Simulation summary

When the reaction Ga(OCH3)* + F* + Si(CH3)3(OCH3)(g) → Ga(OCH3)2* + SiF(CH3)3(g) at a top Ga atom (originally bonded to 3 N and 3 F) on GaN(0001) with 75 % F coverage relative to top-layer Ga (1.40 nm² slab cell) is calculated with ωB97M-V//r2SCAN+rVV10 (remark: not checked against measurements; the polar slab has an unscreened field), the energy of reaction for ligand uptake is -0.70 eV.

When the reaction MgCl2(CH3CN)* + CH3CN(g) → MgCl2(CH3CN)2* at a top Mg atom (originally bonded to 5 O) on clean MgO(100) surface (1.41 nm² slab cell) is calculated with rev-vdW-DF2//r2SCAN+rVV10 (remark: not checked against measurements; a state may be metastable), the energy of reaction for ligand uptake is -0.59 eV.

We ran r2SCAN+rVV10 on the reaction Sc* + DME(g) → Sc(DME)* (DME = 1,2-dimethoxyethane) at a top Sc atom (originally bonded to 5 F) on ScF3(100) at its fivefold site (1.62 nm² slab cell) (remark: not checked against measurements; includes a rearrangement of the surface) and found that its energy of reaction for ligand uptake is -2.21 eV.

We ran HSE06-D3(BJ)//r2SCAN+rVV10 on the reaction Hf* + Cl* + Hacnac(g) → Hf(acnac)* + HCl(g) (acnac = 4-iminopent-2-en-2-olate) at a top Hf atom (originally bonded to 4 O and 3 Cl) on chlorine-terminated m-HfO2(-111) with a Cl surface density of 9.2 nm⁻² (1.31 nm² slab cell) (remark: not checked against measurements; includes the strain of a crowded layer; may include a rearrangement of the surface) and found that its energy of reaction for ligand uptake is -1.15 eV.

When the reaction Hf(acnac)* + F* + Hacnac(g) → Hf(acnac)2* + HF(g) (acnac = 4-iminopent-2-en-2-olate) at a top Hf atom (originally bonded to 6 F; already out on the surface, 6.3 Å from its lattice site) on fluorinated monoclinic HfO2(-111), with 18.3 F per nm² (in a rebuilt form of the surface, 1.31 nm² cell) is calculated with r2SCAN+rVV10 (remark: not checked against measurements; the surface has many rebuilt forms, and lower ones may exist; the surface is metastable, as it has a lower form), the energy of reaction for ligand uptake is -0.79 eV.

When the reaction Mg* + Cl* + CH3SH(g) → Mg(SCH3)* + HCl(g) at a top Mg atom (originally bonded to 5 Cl) on MgCl2(10-14) surface (1.56 nm² slab cell) is calculated with r2SCAN+rVV10 (remark: not checked against measurements), the energy of reaction for ligand uptake is 0.63 eV.

When the reaction Ni* + Cl* + CH3OH(g) → Ni(OCH3)* + HCl(g) at the added Ni atom (originally bonded to 4 Cl) on NiCl2(10-14) with a single NiCl2 unit added (1.44 nm² slab cell) is calculated with r2SCAN+rVV10 (remark: not checked against measurements), the energy of reaction for ligand uptake is 0.20 eV.

We ran HSE06-D3(BJ)//r2SCAN+rVV10 on the reaction Cu* + NH3(g) → Cu(NH3)* at a top Cu atom (originally bonded to 3 Cl) on CuCl(110) (1.60 nm² cell) (remark: not checked against measurements; the whole slab distorted, so it may not be the real surface) and found that its energy of reaction for ligand uptake is -0.84 eV.